Ni$_{2}$Al$_{2}$Se$_{5}$ (P$\bar{3}$m1, #164), 2D sheet, 2 layers / LDA (remark: not the ground state; doubtful) / density of states N(E) averaged over approximately E$_{F}$ ± 0.2 eV 0.396 states/eV per atom
Ba2Pt (R-3m) / TM / density of states N(E) averaged over approximately E$_{F}$ ± 0.2 eV 0.547 states/eV per atom / mean Fermi speed 4.139 10⁵ m/s
ZrNb$_{2}$N (P4/nmm, #129), (100)-oriented surface, 9.8 Å film / PBEsol / density of states N(E) averaged over approximately E$_{F}$ ± 0.2 eV 0.865 states/eV per atom
MgPt2Ni (I4/mmm), (100) surface, 7.8 Å film / r2SCAN / density of states N(E) averaged over approximately E$_{F}$ ± 0.2 eV 0.595 states/eV per atom / largest local spin magnetic moment μ$_{spin}$ 1.119 μ_B
Sc$_{4}$Pt$_{2}$Ag (R$\bar{3}$m, #166), (0001)-oriented surface, 22.2 Å film / EV93 / density of states N(E) averaged over approximately E$_{F}$ ± 0.2 eV 0.816 states/eV per atom
MoIr, (110) thin film, about 10 Å thick ({100} on the underlying cubic axes), with Rh for the outermost Ir / vdW-DF-cx / density of states N(E) averaged over approximately E$_{F}$ ± 0.2 eV 1.012 states/eV per atom
Pt$_{4}$Cu$_{5}$Al (P$\bar{1}$, #2) / r2SCAN / density of states N(E) averaged over approximately E$_{F}$ ± 0.2 eV 0.318 states/eV per atom
Au$_{5}$Sn$_{4}$ (I4/m, #87), (001)-oriented surface, 8.1 Å film / r2SCAN (remark: doubtful) / density of states N(E) averaged over approximately E$_{F}$ ± 0.2 eV 0.392 states/eV per atom
Ti$_{4}$GaC$_{2}$S (P$\bar{6}$m2, #187), (11$\bar{2}$0)-oriented surface, 6.2 Å film / r2SCAN+D3(BJ)-ATM / density of states N(E) averaged over approximately E$_{F}$ ± 0.2 eV 0.515 states/eV per atom
ScPdNiGa (F$\bar{4}$3m, #216) / PBEsol / density of states N(E) averaged over approximately E$_{F}$ ± 0.2 eV 0.540 states/eV per atom / mean Fermi speed 5.405 10⁵ m/s / Hill-averaged shear modulus G$_{H}$ 37.52 GPa / Hill-averaged Young's modulus 103.7 GPa / elastic constant C$_{11}$ 173.0 GPa / elastic constant C$_{12}$ 132.9 GPa
TaPd (P4/nmm, #129), (110)-oriented surface, 7.0 Å film / r2SCAN+SOC / density of states N(E) averaged over approximately E$_{F}$ ± 0.2 eV 0.698 states/eV per atom
LaYCu2Si2 (P-3m1), (11-20) surface, 8.3 Å film / HSE12s+SOC (remark: doubtful: the cells may differ in a second way, such as a distortion that only some of them made, so their differences needn't come from the stated change) / density of states N(E) averaged over approximately E$_{F}$ ± 0.2 eV 0.232 states/eV per atom
VPt3Zn2, (110) film, about 8 Å thick ({110} on the underlying tetragonal axes), with Pd for the outermost Pt / HSE06 / density of states N(E) averaged over approximately E$_{F}$ ± 0.2 eV 0.344 states/eV per atom
Sc$_{2}$Zr$_{3}$N$_{4}$ (P$\bar{3}$m1, #164), (10$\bar{1}$0)-oriented surface, 8.3 Å film / r2SCAN / density of states N(E) averaged over approximately E$_{F}$ ± 0.2 eV 0.477 states/eV per atom
Ti$_{3}$GeC (Cmcm, #63) / PBEsol / density of states N(E) averaged over approximately E$_{F}$ ± 0.2 eV 0.609 states/eV per atom / Hill-averaged shear modulus G$_{H}$ 106.3 GPa / Hill-averaged Young's modulus 263.6 GPa / Poisson's ratio from the Hill-averaged bulk and shear moduli 0.240 / speed of sound (longitudinal, polycrystalline) 7.448 km/s / aggregate shear-wave velocity V$_{S}$ 4.358 km/s
MgScRhPt (F-43m), (110) surface, 6.7 Å film / r2SCAN / density of states N(E) averaged over approximately E$_{F}$ ± 0.2 eV 0.429 states/eV per atom
TaW$_{2}$B$_{4}$ (Immm, #71) / TM / density of states N(E) averaged over approximately E$_{F}$ ± 0.2 eV 0.304 states/eV per atom
Cr5Mn (C2/m), (110) surface, 10.6 Å film / HISS / density of states N(E) averaged over approximately E$_{F}$ ± 0.2 eV 0.508 states/eV per atom
Mo4Cr5 (I4/mmm), (110) surface, 12.6 Å film / MS1 / density of states N(E) averaged over approximately E$_{F}$ ± 0.2 eV 0.823 states/eV per atom
PrTiGe (P4/nmm, #129) / TASK / density of states N(E) averaged over approximately E$_{F}$ ± 0.2 eV 0.905 states/eV per atom / electron spin polarization in an energy window around E$_{F}$ 88.93 % / largest local spin magnetic moment μ$_{spin}$ 2.275 μ_B
Cu$_{5}$Al$_{4}$ (I4/mmm, #139), (110)-oriented surface, 16.7 Å film / HISS / density of states N(E) averaged over approximately E$_{F}$ ± 0.2 eV 0.266 states/eV per atom
MgMnAu$_{2}$, (110) thin film, about 9 Å thick, with Al for the outermost Mg / HSE06 / density of states N(E) averaged over approximately E$_{F}$ ± 0.2 eV 0.281 states/eV per atom / electron spin polarization in an energy window around E$_{F}$ -13.18 % / largest local spin magnetic moment μ$_{spin}$ 4.609 μ_B
Pt$_{2}$Ag (P$\bar{3}$m1, #164), (0001)-oriented surface, 14.0 Å film / r2SCAN+SOC / density of states N(E) averaged over approximately E$_{F}$ ± 0.2 eV 0.826 states/eV per atom
MgNiO$_{3}$ (Pnma, #62), (001)-oriented surface, 7.3 Å film / PBEsol / density of states N(E) averaged over approximately E$_{F}$ ± 0.2 eV 0.586 states/eV per atom
YAl (Cmcm, #63), (001)-oriented surface, 6.6 Å film / r2SCAN / density of states N(E) averaged over approximately E$_{F}$ ± 0.2 eV 0.614 states/eV per atom
Zr$_{6}$AlAs$_{2}$ (P$\bar{6}$2m, #189), (10$\bar{1}$0)-oriented surface, 12.7 Å film / r2SCAN+D3(BJ) / density of states N(E) averaged over approximately E$_{F}$ ± 0.2 eV 0.911 states/eV per atom
Pt$_{5}$Ni$_{4}$, (001) thin film, about 8 Å thick ({210} on the underlying cubic axes), with Ir for the outermost Ni / MVS / density of states N(E) averaged over approximately E$_{F}$ ± 0.2 eV 1.000 states/eV per atom / electron spin polarization in an energy window around E$_{F}$ -30.54 % / largest local spin magnetic moment μ$_{spin}$ 0.847 μ_B
Sc$_{4}$Ir$_{2}$Rh (R$\bar{3}$m, #166), (0001)-oriented surface, 14.6 Å film / r2SCAN+rVV10 / density of states N(E) averaged over approximately E$_{F}$ ± 0.2 eV 0.553 states/eV per atom
LaAuZn$_{2}$In (I$\bar{4}$m2, #119), (100)-oriented surface, 4.4 Å film / PBEsol (remark: doubtful) / density of states N(E) averaged over approximately E$_{F}$ ± 0.2 eV 0.722 states/eV per atom
Zr$_{2}$TiAl$_{3}$ (P6$_{3}$/mmc, #194), (10$\bar{1}$0)-oriented surface, 9.3 Å film / BEEF-vdW / density of states N(E) averaged over approximately E$_{F}$ ± 0.2 eV 1.080 states/eV per atom
UBi2 (P4/nmm) / HSE06 (remark: not the ground state) / density of states N(E) averaged over approximately E$_{F}$ ± 0.2 eV 0.324 states/eV per atom / electron spin polarization in an energy window around E$_{F}$ 9.13 % / largest local spin magnetic moment μ$_{spin}$ 2.072 μ_B [measured: ordered moment = 2.1 μB (Cu2Sb type, for U, neutron diffraction)]
MgNb$_{2}$Ir$_{3}$ (P4/mmm, #123), (110)-oriented surface, 8.3 Å film / mBEEF (remark: doubtful) / density of states N(E) averaged over approximately E$_{F}$ ± 0.2 eV 0.632 states/eV per atom